Simulation summary

Formula & Symmetry & Method & Computed band gap [eV] \\
\hline
LaVN3 & P1 & DD-r2SCANH with spin-orbit coupling & 1.46 \\
Se4 Sn1 Zr1 & Imm2, #44 & HSE06 hybrid DFT & 0.50 \\